Task: estimate the rev-vdW-DF2 result for solid Ta(C5Me5)2H3 (crystal of discrete molecules packed in P21/c, 8 f.u. in the primitive cell) (remark: this method missed its lab check on differences between like compounds; this functional's sublimation energies depend on the pseudopotentials).
Answer: sublimation energy at 0 K without ZPE 123.3 kJ mol⁻¹, latent heat of sublimation at 298 K, estimated by subtracting 2RT from the static energy 118.3 kJ mol⁻¹, energy required to separate the crystal into isolated molecules frozen at their crystal geometry 128.0 kJ mol⁻¹ and energy change upon gas-phase geometry optimization of a molecule extracted from the crystal -4.7 kJ mol⁻¹

Task: estimate the transition-state theory on RPBE//r2SCAN+rVV10 result for the reaction O-InCl2* + H2O → O-InCl(OH)* + HCl (co-reactant's ligand exchange; following O-H* + InCl3 → O-InCl2* + HCl; the grafted In is bonded to one O and one OH of the surface) on hydroxylated rutile SnO2(110), with 4.7 terminal OH and 4.7 bridging OH per nm² (1.29 nm² cell) (remark: r2SCAN+rVV10 missed its lab check on barriers; sensitive to the slab's thickness).
Answer: log10 of the reaction rate per free site in s⁻¹ from the gas at 1 Torr and 100 °C -6.5, log10 of the reaction rate per free site in s⁻¹ from the gas at 1 Torr and 200 °C -4.8, log10 of the reaction rate per free site in s⁻¹ from the gas at 1 Torr and 300 °C -3.7, log10 of the reaction rate per free site in s⁻¹ from the gas at 1 Torr and 400 °C -2.9, log₁₀ of the first-order rate constant for reaction from the adsorbed state, in s⁻¹, at 100 °C -0.7 and log₁₀ of the first-order rate constant for reaction from the adsorbed state, in s⁻¹, at 200 °C 2.1

Task: estimate the HSE06 on r2SCAN+rVV10 geometries result for Hf<sub>0.5</sub>Zr<sub>0.5</sub>O<sub>2</sub> + 6.25 at.% La + 3.12 at.% W (cation basis), orthorhombic Pbca, antipolar (σ = 0, single SQS configuration, Zr<sub>15</sub>Hf<sub>14</sub>La<sub>2</sub>WO<sub>64</sub>) (remark: not checked against measurements).
Answer: ΔE relative to the polar Pca2_1 phase -8.2 meV per formula unit

Q: What does rev-vdW-DF2//r2SCAN+rVV10 give for a neutral Te atom on Ge's site in clean Ge(001)-(2×1) (periodic surface cell, 1.28 nm²) (remark: r2SCAN+rVV10 missed its lab check; includes a rearrangement of the surface; may include the trapping of the dopant's carrier; the dopant has lost some of that site's bonds)?
A: The segregation energy from the ninth to the fourth atomic layer (under a dimer row), negative if favourable is -0.73 eV.

Task: estimate the RPBE//rev-vdW-DF2 result for the reaction Mo2N(s) + NH3(g) → 2 MoN(s) + 3/2 H2(g) (remark: not checked against measurements).
Answer: electronic energy change of the reaction, ΔE 0.36 eV, reaction free energy at 200 °C with each gas at 1 bar 0.00 eV, reaction free energy at 300 °C with each gas at 1 bar -0.01 eV and reaction free energy at 400 °C with each gas at 1 bar -0.03 eV

Task: estimate the transition-state theory on r2SCAN+rVV10 result for the reaction WF6 → WF5* + F* (dissociative adsorption) on TiN(100) surface, no adsorbates or surface termination groups (periodic surface cell, 1.16 nm²) (remark: this method missed its lab check on barriers; its electronic state is in doubt; the path was followed in a higher electronic state).
Answer: log₁₀ of the first-order rate constant for reaction from the adsorbed state, in s⁻¹, at 100 °C 5.8, log₁₀ of the first-order rate constant for reaction from the adsorbed state, in s⁻¹, at 200 °C 7.3, log₁₀ of the first-order rate constant for reaction from the adsorbed state, in s⁻¹, at 300 °C 8.3 and log₁₀ of the first-order rate constant for reaction from the adsorbed state, in s⁻¹, at 400 °C 9.0

Task: estimate the r2SCAN on HSE06 geometries result for substitutional S on the N site paired with substitutional Zr on the Al site in wurtzite AlN (charge 0, spin 1, about C3v symmetry, nucleus: Al with 4 N at 1.83 to 1.91 Å, 3.2 Å from the atom with the most spin, mean of 6 alike) (remark: the isotropic part lacks core polarization).
Answer: a<sub>iso</sub>(²⁷Al) 4.45 MHz and b(²⁷Al) = (A<sub>∥</sub> − A<sub>iso</sub>)/2 -0.54 MHz

Task: estimate the CCSD(T)//ωB97X-D3(BJ) result for the gas-phase dissociative ionization e⁻ + Al(NEtMe)2 → Al(NEtMe)⁺ + NEtMe + 2 e⁻ (remark: not checked against measurements).
Answer: 0 K thermochemical limit for the reaction 9.85 eV

Task: estimate the rev-vdW-DF2//r2SCAN+rVV10 result for the reaction Zn* + 2 F* + 2 SiCl4(g) → Zn vacancy + ZnCl2(g) + 2 SiFCl3(g) at a top Zn atom (originally bonded to 5 F) on ZnF2(101) (1.32 nm² cell) (remark: r2SCAN+rVV10 missed its lab check on which materials etch).
Answer: overall reaction energy per removed atom 0.82 eV

Task: estimate the RPBE//r2SCAN+rVV10 result for the etch step (*Si)SiCl3 → *SiCl + SiCl2(g) (SiCl2 leaving; once the site has reacted with 2 HCl) on chlorine-passivated Si<sub>0.5</sub>Ge<sub>0.5</sub>(100)-2×1 surface with a single Cl bonded to every dimer atom (Si with initial-state bonds to Cl at 2.04, 2.04 and 2.04 Å and to Si at 2.38 Å, 2.04 Å and 2.38 Å bonds cleaving, in a 1.22 nm² cell) (remark: not checked against measurements; includes the strain of a crowded layer; may include the relief of strain in an etched pit; one random arrangement of the alloy).
Answer: energy change to the adsorbed products prior to desorption 0.46 eV

Q: What does r2SCAN ΔSCF on r2SCAN+rVV10 geometries give for a surface Co atom (bonded to 9 Co, and to Ru of the adsorbate; 0.1 Å above the adsorbate-free surface's top heavy atom; one of 2 alike) beside intact adsorbed (benzene)(1,3-cyclohexadiene)ruthenium on bare Co(0001) (coverage 1.19 per nm²) (remark: its lab check passed, but had no case like this; partly dissociated, with a bond stretched by over 18%; about the mean of a spin-split line)?
A: The ΔE<sub>B</sub>(Co 2p3/2) relative to the substrate line is -0.08 eV, the Co 2p3/2 initial-state shift vs. the substrate line is -0.07 eV and the Co 2p3/2 core-level shift from the substrate line (final-state part only) is -0.01 eV.

Task: estimate the r2SCAN on HSE06 geometries result for Tc on Ti's site in rutile TiO2 [P42/mnm] (charge 0, spin 3/2, about D2h symmetry, nucleus: O with 2 Ti at 1.94 to 1.96 Å and 1 Tc at 1.99 Å, 1.99 Å from the atom with the most spin, mean of 4 alike).
Answer: N↑ − N↓ in the atom's Voronoi cell 0.089 electrons

Task: estimate the HISS + transition-state theory with a kT/h prefactor result for a Si dangling bond (backed by three Si, a model of the Pb1 centre) near the interface of SiO<sub>2</sub> on (001) silicon (0.6 Å into the Si from interface 2, total charge 0, reaction: Si-H + H2S → Si-SH + H2) (remark: one path at one site in one model; not checked against measurements).
Answer: log10 of the backward rate constant in s⁻¹, including ZPE correction, at 125 °C -13.4 and log10 of the backward rate constant in s⁻¹, including ZPE correction, at 400 °C -2.4

Q: What does r2SCAN molecular dynamics give for the recoil ejection of Si from the surface of β-Si<sub>3</sub>N<sub>4</sub>(10-10) (bare, then 2 N exchanged for 3 O, 3.0/nm²) (outward kick perpendicular to the surface on the Si atom (2 Si-N plus 2 Si-O surface bonds, 0.88 Å below the top atom), 1.32 nm² supercell at 0 K, one trajectory after 21.42 eV recoil)?
A: The restoring force F acting on the recoiling Si atom at 4.55 fs is 9.68 eV/Å, the restoring force F acting on the recoiling Si atom at 9.68 fs is 1.80 eV/Å, the restoring force F acting on the recoiling Si atom at 14.29 fs is 4.01 eV/Å, the restoring force F acting on the recoiling Si atom at 20.15 fs is 3.74 eV/Å, the restoring force F acting on the recoiling Si atom at 26.53 fs is 5.53 eV/Å and the restoring force F acting on the recoiling Si atom at 32.64 fs is 5.35 eV/Å.

Q: What does r2SCAN+rVV10 on rescaled r2SCAN geometries give for a He interstitial in RhAl [Pm-3m] (alternative low-energy site, He coordinated by 1 Al, 1.05 Å from the nearest ideal Al position) (remark: not checked against measurements)?
A: The ΔE without ZPE vs. the lowest-energy r2SCAN site (He next to 1 Al and 1 Rh) is 0.02 eV.

Q: What does PBEsol + defect scattering theory give for C at a vacancy of Al near Al on Hf's site in HfAl [Cmcm] (remark: not checked against measurements; another form has nearly the same energy)?
A: The Δρ<sub>0</sub>,avg/c in the dilute limit is 58.6 μΩ cm per at.%.